Calculated properties

HSE06 gives a (1 1 0)-oriented surface of RbKNaSb (F-43m) (slab thickness = 8.6 Å) an electron affinity χ of 1.72 eV.